Calculated properties

DFT (PBE) gives SnS [I41md] an enthalpy of formation of -0.26 eV per atom. Experimentally, SnS (Pnma) has a formation enthalpy of -100.42 kJ/mol, or -0.52039 eV/atom (298 K). r2SCAN+U+rVV10 gives trigonal VNbRb₂Br₆ [P3̄m1] an enthalpy of formation of -1.43 eV per atom. r2SCAN+rVV10 gives PtTcCl6 [C2/m] an enthalpy of formation of -0.81 eV per atom. DFT (PBE) gives CrTiN2 [P4/mmm] an enthalpy of formation of -1.08 eV per atom. r2SCAN meta-GGA gives hexagonal cobalt monoboride [P6/mmm] an enthalpy of formation of 0.00 eV per atom. r2SCAN meta-GGA gives hexagonal RhLiAs [P6₃/mmc] an enthalpy of formation of -0.53 eV per atom. DFT (PBE) gives cubic ZrNiF₆ [Fm3̄m] an enthalpy of formation of -2.98 eV per atom. r2SCAN meta-GGA gives tetragonal Ir₅OsU₂ [P4/mmm] an enthalpy of formation of -0.61 eV per atom. DFT (PBE) gives Ba3ScS4Cl [I4/mcm] an enthalpy of formation of -2.14 eV per atom. r2SCAN+rVV10 predicts that GdMgAu2 [I4/mmm] has an enthalpy of formation of -0.70 eV per atom. DFT (PBE) predicts that trigonal CrMnTe₂ [P3̄m1] has an enthalpy of formation of -0.04 eV per atom. r2SCAN meta-GGA predicts that hexagonal BeZr₅Ge₃ [P6₃/mcm] has an enthalpy of formation of -0.76 eV per atom. r2SCAN+rVV10 gives rhombohedral IrNaCs₂F₆ [R3̄m] an enthalpy of formation of -2.58 eV per atom. r2SCAN meta-GGA predicts that orthorhombic WSiB [Pnma] has an enthalpy of formation of -0.04 eV per atom. r2SCAN+U+rVV10 gives trigonal WVKBr₆ [P3] an enthalpy of formation of -1.10 eV per atom. r2SCAN meta-GGA gives Cs3AcF6 [R3] an enthalpy of formation of -3.50 eV per atom. r2SCAN+rVV10 predicts that tetragonal aluminium thiophosphate [P4̄2c] has an enthalpy of formation of -0.65 eV per atom. DFT (PBE) predicts that tetragonal MnCaGe [P4/nmm] has an enthalpy of formation of -0.41 eV per atom. r2SCAN meta-GGA gives hexagonal VZr₅Sb₃ [P6₃/mcm] an enthalpy of formation of -0.58 eV per atom. r2SCAN+rVV10 predicts that monoclinic Li₃Rb₂I₅ [C2/m] has an enthalpy of formation of -1.51 eV per atom. r2SCAN+U+rVV10 predicts that tetragonal MnZnI₄ [P4̄2c] has an enthalpy of formation of -0.72 eV per atom. r2SCAN+D3 gives monoclinic AgTe₂I [P2₁/c] an enthalpy of formation of -0.14 eV per atom. r2SCAN meta-GGA gives rhombohedral ReRuO₆ [R3̄] an enthalpy of formation of -1.32 eV per atom. r2SCAN meta-GGA gives hexagonal BaNaSb [P6̄2m] an enthalpy of formation of -1.07 eV per atom. r2SCAN+rVV10 predicts that CsInTe3 [P21/c] has an enthalpy of formation of -0.71 eV per atom. r2SCAN meta-GGA predicts that hexagonal PbCs₂F₆ [P6₃mc] has an enthalpy of formation of -2.64 eV per atom. r2SCAN meta-GGA predicts that orthorhombic La₆Sb₅Te₇ [Pmm2] (spin polarisation off) has an enthalpy of formation of -1.51 eV per atom. r2SCAN+rVV10 predicts that cubic Li₃TeF [Pm3̄m] has an enthalpy of formation of -1.92 eV per atom. r2SCAN meta-GGA predicts that Li2TlBO3 [P-1] has an enthalpy of formation of -2.07 eV per atom. r2SCAN+rVV10 predicts that monoclinic Tl₈K₂Se₅ [C2] has an enthalpy of formation of -0.58 eV per atom. r2SCAN+rVV10 gives orthorhombic NbNBr [Pmmn] an enthalpy of formation of -1.17 eV per atom. DFT (PBEsol) predicts that rhombohedral CdPoO₃ [R3c] has an enthalpy of formation of -1.08 eV per atom.